{"formula": "Mn3ZnC", "sg": "Pm-3m", "case": "(310) surface", "xc": "DFT (r2SCAN)", "surface energy γ [J/m²]": 1.97}
{"formula": "Rh5Ga2Ge", "sg": "Pbam, no. 55", "xc": "DFT (r2SCAN)", "mean atomic volume [Å³/atom]": 13.8}
{"formula": "Cr3Si-type Mo3Si", "case": "(210) face", "xc": "DFT-PBEsol", "surface energy γ [J/m²]": 3.05}
{"formula": "Ba4Nb2O9", "sg": "P63/m, no. 176", "xc": "DFT (r2SCAN)", "mean atomic volume [Å³/atom]": 17.7}
{"formula": "Ag2CdSiTe2Se2", "sg": "C2, no. 5", "xc": "r2SCAN with spin-orbit coupling", "spin-orbit split-off energy ΔSO (r2SCAN) [eV]": 0.445, "VBM spin splitting (r2SCAN) [meV]": 6, "coefficient of the k-linear term in the valence-band-edge spin splitting calculated with r2SCAN [eV Å]": 0.40, "r2SCAN Rashba fraction of the VBM spin texture [%]": 56, "single-axis spin fraction at the valence band edge in r²SCAN [%]": 95}
{"formula": "Li2MgSnS4", "sg": "I-4, no. 82", "case": "(101) face", "xc": "DFT (r2SCAN)", "remark": "may be polar", "surface energy γ [J/m²]": 0.60}
{"formula": "PbZn15Ta8N24", "sg": "P1, no. 1", "xc": "hybrid DFT (HSE06)", "calculated band-gap energy [eV]": 2.34}
{"formula": "Zr6CoAl2", "sg": "P-62m", "xc": "DFT (r2SCAN)", "remark": "the magnetic order is undecided", "net spin moment [μB per atom]": 0.14}